rev-vdW-DF2//r²SCAN+rVV10 gives the reaction Mo(C6H6)2 → C12H11Mo* + H* (by C-H scission) at a full inhibitor layer of aniline (bound by aniline → C6H6N* + ½ H2; 2.0 per nm²) on clean (110) facet of W (1.48 nm² surface unit cell) (remark: not checked against measurements; a spectator ligand has slipped on or left its metal; a structure isn't fully relaxed; an unconfirmed saddle; other bonds change too) an energy of the transition state with respect to the separated reactants of 0.62 eV and a change in transition-state energy due to the inhibitor (inhibited − uninhibited, most favorable site on each) of 3.81 eV.
rev-vdW-DF2//r²SCAN+rVV10 predicts that the reaction Ru(chd)(CO)3 → C9H7O3Ru* + H* (by C-H scission; Ru(chd)(CO)3 = tricarbonyl(1,3-cyclohexadiene)ruthenium) at a full inhibitor layer of 3-hexyne (bound by hexyne → C6H9* + ½ H2; 3.2 per nm²) on clean (0001) facet of Ru (1.57 nm² surface unit cell) (remark: not checked against measurements; an unconfirmed saddle; the inhibitors move aside, over an unknown barrier) has an energy of the transition state with respect to the separated reactants of 1.69 eV, an energy barrier with respect to the adsorbed state of 2.10 eV and a change in transition-state energy due to the inhibitor (inhibited − uninhibited, most favorable site on each) of 4.10 eV.
optB88-vdW//r²SCAN+rVV10 predicts that the reaction [C2H2N3]* + MoO2Cl2 → Cl* + [C2H2N3]MoO2Cl at a full inhibitor layer of 1,2,4-triazole (bound by triazole + NH2* → C2H2N3* + NH3; 3.4 per nm²) on amorphous Si3N4 with 4.3 NH2 and 4.3 NH per nm² (1.16 nm² cell) (remark: not checked against measurements; an unconfirmed saddle; its edge-sharing tetrahedra may be unusually reactive; one patch of a glass that a learned potential made; the slab has a lower form) has an energy of the transition state with respect to the separated reactants of 0.51 eV and an energy barrier with respect to the adsorbed state of 1.80 eV.
rev-vdW-DF2//r²SCAN+rVV10 gives the reaction Ru(tmm)(CO)3 → Ru(tmm)(CO)2* + CO (Ru(tmm)(CO)3 = tricarbonyl(trimethylenemethane)ruthenium) at a full inhibitor layer of octylphosphonic acid (bound by OctPO3H2 + OH* → PC8H18O3* + H2O; 0.7 per nm²) on methylated a-SiO2 representing SiOCH, with surface densities of 2.8 nm⁻² for Si-CH3 and 1.4 nm⁻² for OH (1.45 nm² surface unit cell) (remark: not checked against measurements; a spectator ligand has slipped on or left its metal; from a constrained structure, not a true saddle; one patch of a glass that a learned potential made; the constraint may raise the top; the slab may have a lower form; the true top may be higher) an energy of the transition state with respect to the separated reactants of 1.98 eV, an energy barrier with respect to the adsorbed state of 2.55 eV and a change in transition-state energy due to the inhibitor (inhibited − uninhibited, most favorable site on each) of 0.77 eV.